Calculated properties

Task: estimate the r²SCAN shifted to the HSE06 gap result for LiB6C in Amm2.
Answer: calculated offset of the absorption onset above the band gap 1.02 eV, direct absorption edge (α = 10 μm⁻¹) 4.05 eV, absorption coefficient at 589 nm from direct transitions 0.00 per μm and theoretical maximum power conversion efficiency of a 0.5 μm thick solar cell from direct absorption 2.8 %